Computed values

Calculations on NbCrP (space group P31m) with PBEsol+DMFT yield a highest long-lived on-site d-electron moment in the paramagnetic (PM) phase of 0.506 μB and a highest instantaneous on-site magnetic moment of the d electrons of 2.011 μB. With PBEsol+DMFT, we obtain for NbW3C4 (space group Fmm2) a highest long-lived on-site d-electron moment in the paramagnetic (PM) phase of 0.067 μB, a highest instantaneous on-site magnetic moment of the d electrons of 1.652 μB and an effective mass enhancement of 1.014. With PBEsol+DMFT, we obtain for ZrNbV2Ge2 (space group P4mm) a highest long-lived on-site d-electron moment in the paramagnetic (PM) phase of 0.126 μB and a highest instantaneous on-site magnetic moment of the d electrons of 1.835 μB. Calculations on Fe2TiO5 (space group C2/c) with PBEsol+DMFT yield a highest long-lived on-site d-electron moment in the paramagnetic (PM) phase of 4.673 μB and a highest instantaneous on-site magnetic moment of the d electrons of 4.704 μB. Calculations on NaNiO2 (space group P2_1/c) with PBEsol+DMFT yield a highest long-lived on-site d-electron moment in the paramagnetic (PM) phase of 0.994 μB and a highest instantaneous on-site magnetic moment of the d electrons of 1.356 μB. Calculations on the (110) surface plane of half-Heusler ZrNiGe (4.1 Å thick) with PBEsol+DMFT yield a highest long-lived on-site d-electron moment in the paramagnetic (PM) phase of 0.015 μB and a highest instantaneous on-site magnetic moment of the d electrons of 1.017 μB. With PBEsol+DMFT, we obtain for Ba2ZrRuO6 (space group Fm-3m) a highest long-lived on-site d-electron moment in the paramagnetic (PM) phase of 1.687 μB and a highest instantaneous on-site magnetic moment of the d electrons of 2.050 μB. Calculations on a neutral Si-on-Au antisite in V6AuSi (space group Pm-3) (32-atom cell) with PBEsol+DMFT yield a highest long-lived on-site d-electron moment in the paramagnetic (PM) phase of 0.414 μB and a highest instantaneous on-site magnetic moment of the d electrons of 1.933 μB. With PBEsol+DMFT, we obtain for the (110) surface plane of Ru2Pt2NiAl5 (space group P4/mmm) (6.4 Å thick) a highest long-lived on-site d-electron moment in the paramagnetic (PM) phase of 0.099 μB, a highest instantaneous on-site magnetic moment of the d electrons of 1.413 μB and an effective mass enhancement of 1.129. With PBEsol+DMFT, we obtain for Au(Co) in Na2CoSe2 (space group Ibam) (site fraction 1/6) (remark: not the ground state) a highest long-lived on-site d-electron moment in the paramagnetic (PM) phase of 1.866 μB and a highest instantaneous on-site magnetic moment of the d electrons of 2.076 μB. With PBEsol+DMFT, we obtain for LuPdSi (space group Fdd2) a highest long-lived on-site d-electron moment in the paramagnetic (PM) phase of 0.000 μB, a highest instantaneous on-site magnetic moment of the d electrons of 0.767 μB and an effective mass enhancement of 1.005. With PBEsol+DMFT, we obtain for FeRh4ZnIn2 (space group P4/mmm) a highest long-lived on-site d-electron moment in the paramagnetic (PM) phase of 3.042 μB and a highest instantaneous on-site magnetic moment of the d electrons of 3.157 μB. With PBEsol+DMFT, we obtain for TiFe2Al (space group P4/mmm) a highest long-lived on-site d-electron moment in the paramagnetic (PM) phase of 0.402 μB and a highest instantaneous on-site magnetic moment of the d electrons of 1.701 μB. Calculations on HfNb2B4 (space group Immm) with PBEsol+DMFT yield a highest long-lived on-site d-electron moment in the paramagnetic (PM) phase of 0.067 μB, a highest instantaneous on-site magnetic moment of the d electrons of 1.682 μB and an effective mass enhancement of 1.053. Calculations on half-Heusler TiPtGe with PBEsol+DMFT yield a highest long-lived on-site d-electron moment in the paramagnetic (PM) phase of 0.041 μB and a highest instantaneous on-site magnetic moment of the d electrons of 1.558 μB. Calculations on Sc3Mn2PdGe3 (space group Amm2) with PBEsol+DMFT (remark: not the ground state) yield a highest long-lived on-site d-electron moment in the paramagnetic (PM) phase of 2.564 μB and a highest instantaneous on-site magnetic moment of the d electrons of 3.008 μB. Calculations on Rh substituting for Co in B2 CoFe (space group Pm-3m) (1 in 16) with PBEsol+DMFT yield a highest long-lived on-site d-electron moment in the paramagnetic (PM) phase of 2.454 μB and a highest instantaneous on-site magnetic moment of the d electrons of 2.706 μB. Calculations on ordered Hf0.75Zr0.25Co (space group R-3m) with PBEsol+DMFT yield a highest long-lived on-site d-electron moment in the paramagnetic (PM) phase of 0.552 μB and a highest instantaneous on-site magnetic moment of the d electrons of 1.511 μB. With PBEsol+DMFT, we obtain for neutral v(Ir) in IrCuO4 (space group I4_1md) (24-atom supercell) a highest long-lived on-site d-electron moment in the paramagnetic (PM) phase of 0.072 μB and a highest instantaneous on-site magnetic moment of the d electrons of 0.859 μB. With PBEsol+DMFT, we obtain for RuInO4 (space group P2/c) (remark: not the ground state) a highest long-lived on-site d-electron moment in the paramagnetic (PM) phase of 2.306 μB and a highest instantaneous on-site magnetic moment of the d electrons of 2.631 μB. Calculations on neutral Fe(Mn) in Ti2MnFeRh2Al2 (space group P-4m2) (32-atom supercell) with PBEsol+DMFT yield a highest long-lived on-site d-electron moment in the paramagnetic (PM) phase of 2.617 μB and a highest instantaneous on-site magnetic moment of the d electrons of 2.965 μB. Calculations on FePd6Al (space group P4/mmm) with PBEsol+DMFT yield a highest long-lived on-site d-electron moment in the paramagnetic (PM) phase of 2.921 μB and a highest instantaneous on-site magnetic moment of the d electrons of 3.035 μB. With PBEsol+DMFT, we obtain for neutral Cs(i) in CsFeMo2O8 (space group P-3) (36-atom supercell) (remark: not the ground state) a highest long-lived on-site d-electron moment in the paramagnetic (PM) phase of 4.637 μB and a highest instantaneous on-site magnetic moment of the d electrons of 4.676 μB. Calculations on HfTaNb (space group Cm) with PBEsol+DMFT yield a highest long-lived on-site d-electron moment in the paramagnetic (PM) phase of 0.174 μB, a highest instantaneous on-site magnetic moment of the d electrons of 1.743 μB and an effective mass enhancement of 1.054.